Simulation summary

[HSE] Cu₆ZnGa in #187, neutral Cu-site vacancy (V_Cu) (site 2 of 2), 24-atom cell: average DOS within approximately ±0.4 eV of the Fermi level = 0.214 states/eV per atom
[WC] Ti4PdAu in P4/mmm: average DOS within approximately ±0.4 eV of the Fermi level = 0.785 states/eV per atom
[HSE] ZrPt6Cu in P4/mmm, neutral Zr vacancy, 32-atom cell: average DOS within approximately ±0.4 eV of the Fermi level = 0.675 states/eV per atom
[MS1] Sc₃Rh₄Ga in #166, substitutional Cu impurity at the Rh site (Cu_Rh) (8-fold site), 1 in 16: average DOS within approximately ±0.4 eV of the Fermi level = 0.361 states/eV per atom
[r²SCAN] D022 NbAl₃, substitutional Rh impurity at the Nb site (Rh_Nb), 1 in 9: average DOS within approximately ±0.4 eV of the Fermi level = 0.172 states/eV per atom
[vdW-DF-cx] ZrTiSe₂Te₂ in #156, substitutional Br impurity at the Te site (Br_Te) (next to 3 Ti), 1 in 8: average DOS within approximately ±0.4 eV of the Fermi level = 0.544 states/eV per atom
[GGA-PBEsol] Mn in #194: average DOS within approximately ±0.4 eV of the Fermi level = 1.305 states/eV per atom
[r²SCAN+rVV10] CoTi₂Si₂ in #127, neutral Si-site vacancy (V_Si), 30-atom cell: average DOS within approximately ±0.4 eV of the Fermi level = 0.569 states/eV per atom
[rVV10] NbFeSe₂ in #14, substitutional Ru impurity at the Fe site (Ru_Fe), 1 in 8: average DOS within approximately ±0.4 eV of the Fermi level = 0.586 states/eV per atom, spin polarization P close to the Fermi level = -16.95 %, M_tot per cell = 13.12 μB, largest single-site spin moment (m_max) = 2.262 μB
[LDA] Ti2Ni2Ag in P4/mbm: average DOS within approximately ±0.4 eV of the Fermi level = 0.901 states/eV per atom
[r²SCAN+SOC] La₂Rh₃ZnP₄ in #115: average DOS within approximately ±0.4 eV of the Fermi level = 0.359 states/eV per atom
[vdW-DF2] D022 NbPd3 in I4/mmm, Ta substituting for Nb, 1 in 9: average DOS within approximately ±0.4 eV of the Fermi level = 0.525 states/eV per atom
[TASK] Sc2HfZr4Ti in P4/mmm, neutral Ti-on-Sc antisite (next to 4 Ti and 8 Zr), 32-atom cell: average DOS within approximately ±0.4 eV of the Fermi level = 1.276 states/eV per atom
[HSE12s] YCu2Al3 in P6/mmm: average DOS within approximately ±0.4 eV of the Fermi level = 0.231 states/eV per atom
[vdW-DF3-opt1] MoIr₄Cu₃Al₄ in #5: average DOS within approximately ±0.4 eV of the Fermi level = 0.498 states/eV per atom
[optB88-vdW] Ag₅In₃ in #65: average DOS within approximately ±0.4 eV of the Fermi level = 0.317 states/eV per atom